Computed values

Formula, Case, Theory, Difference in zero-point energy between the transition state and the adsorbed state (TS minus adsorbed) [eV], ZPE correction to the transition-state energy (vs. separated reactants) [eV], Zero-point vibrational energy correction to the adsorption energy before reaction [eV], ZPE correction to the reaction energy (separated reactants → separated products) [eV]
"Si(100)-(2×1), with one H on each dimer atom", "etch step (*Si)SiF3 + H2O(g) → *SiH + SiF3(OH)(g) (H2O breaking the last Si-Si back bond; once the site has reacted with 2 HF), 1.18 nm² cell", r²SCAN+rVV10, -0.09, -0.02, 0.06, -0.01